Calculated properties

According to r2SCAN, hexagonal LaCo2Cu3 (space group No. 191) has a V/N of 14.9 Å³/atom.
At the r2SCAN+rVV10 level, orthorhombic GeSe2 (space group No. 72) shows a net magnetic moment μ of 0.00 μB per atom.
According to G0W0 from r2SCAN (with r2SCAN's spin-orbit coupling added), tetragonal Ag2HgSiS4 (space group No. 82) has a computed smallest direct gap from G0W0 with spin-orbit coupling of 2.16 eV and a computed difference between the direct and fundamental band gaps (G0W0+SOC) of 0.20 eV.
According to r2SCAN, orthorhombic NbMoSn2 (space group No. 65) has a formation energy of 0.01 eV/atom.
According to r2SCAN, LaCuZrN2 (space group Pm) has a formation energy of -1.35 eV/atom.
At the r2SCAN+rVV10 level, monoclinic Rh2ZrS5 (space group No. 12) shows a V/N of 17.4 Å³/atom.
According to r2SCAN, Cu5RuO4 (space group P-1) has a formation energy of -0.62 eV/atom.
At the HSE06 level, SrMoN2 (space group Pna21) shows a computed E_g (direct) of 0.85 eV.
At the r2SCAN level, monoclinic BiVO4 (space group No. 14) shows a formation energy of -2.06 eV/atom.
At the r2SCAN level, monoclinic VO2F (space group No. 14) shows a mass density of 3.67 g/cm³ and a cohesive energy (E_coh) of 5.43 eV/atom.
According to r2SCAN, monoclinic InGe3N3 (space group No. 11) has a net magnetic moment μ of 0.00 μB per atom.
At the r2SCAN+U level, trigonal KBaLaTi2ReO9 (space group No. 156) shows a mass density of 6.62 g/cm³.
At the r2SCAN level, tetragonal Rb2Ba2OTe2 (space group No. 139) shows a formation energy of -1.90 eV/atom.
According to r2SCAN+rVV10, orthorhombic TiSbSe3 (space group No. 62) has a V/N of 24.5 Å³/atom.
According to HSE06, orthorhombic SrNiN (space group No. 63) has a computed band-gap energy of 0.96 eV.
At the the learned potential PET-MAD, at its own relaxed structure and not DFT's level, cubic La2As3 (space group No. 220) shows a MLIP-relaxed volume of 27.23 Å³/atom, a MLFF-predicted E_form after MLFF relaxation of -1.327 eV/atom and a machine-learned force field energy above the hull of competing phases at MLFF-optimised geometries of 136 meV per atom.
According to HSE06, cubic CsAu (space group No. 216) has a computed band-gap energy of 3.36 eV. Experimentally, CsAu (CsCl type, Pm-3m) has an optical gap of 2.6 eV (298 K).
At the r2SCAN level, tetragonal Fe5B2Sb (space group No. 140) shows a largest atom-resolved magnetic moment of 2.63 Bohr magnetons, a magnetisation μ_0M of 0.00 T, a spin polarization ratio at the Fermi energy (absolute value) of 0.00 % and a magnetic energy difference ΔE = E_other − E_FM (lowest-energy other order) of -17 meV per magnetic atom.
According to r2SCAN+U, monoclinic CuNi2O4 (space group No. 15) has a shear modulus G of 68 GPa and a Young's modulus of 177 GPa.
At the r2SCAN+U level, a (101) slab of orthorhombic MnSbO(BO3) (space group No. 62) shows an ionization potential (IP) of 5.22 eV.
According to r2SCAN, trigonal MgBeSiC2 (space group No. 156) has a V/N of 9.5 Å³/atom.
According to r2SCAN+rVV10, triclinic BiCrBPTe6 (space group No. 2) has a V/N of 29.2 Å³/atom.
According to r2SCAN+rVV10, NaAlGe2Se2 (space group R3m) has a shear modulus G of 14 GPa and a Young's modulus of 37 GPa.
At the r2SCAN level, rhombohedral Sr2Sn2Te (space group No. 166) shows a mass density of 5.16 g/cm³, a formation energy with respect to competing phases of 16 meV per atom, a cohesive energy (E_coh) of 3.64 eV/atom and a DOS(E_F) of 0.01 per eV per atom.